First-principles data

dissociative electron capture by gaseous MgBr<sub>2</sub> to give MgBr⁻ and atomic bromine / PBE0-D3(BJ)//ωB97X-D3(BJ) (remark: not checked against measurements) / thermochemical threshold energy at 0 K: 2.42 eV
the gas-phase reaction BiH2(hmds) → BiH2 + hmds, hmds: bis(trimethylsilyl)amido / PBE0-D3(BJ) / Bi-N distance to the leaving ligand in the reactant: 2.150 Å / total Wiberg-Mayer bond order to the leaving ligand: 0.83 / relaxed force constant of the bond that breaks: 225 N/m / Bader charge on the leaving ligand in the reactant: -0.51 e / electronic dissociation energy to unrelaxed fragments: 262 kJ/mol
NbCl<sub>5</sub>/C54-TiSi<sub>2</sub>(001), clean surface, coverage 0.64 per nm², intact / rev-vdW-DF2 (remark: the thin slab distorts; the surface is metastable, as it has a lower form) / shortest bond from adsorbate Cl to surface Ti: 2.37 Å
low quartz (SiO<sub>2</sub>), Ba substitutional on Si (Ba<sub>Si</sub>) / DD-RSH-CAM (remark: this charge state isn't settled) / distance from the Ba atom to its nearest neighbour, O (charge +4): 2.56 Å / displacement of the Ba atom from the lattice site (charge +4): 2.21 Å / distance from the Ba atom to its nearest neighbour, O (charge +3): 2.59 Å / displacement of the Ba atom from the lattice site (charge +3): 1.72 Å / distance from the Ba atom to its nearest neighbour, O (charge +2): 2.55 Å / displacement of the Ba atom from the lattice site (charge +2): 1.63 Å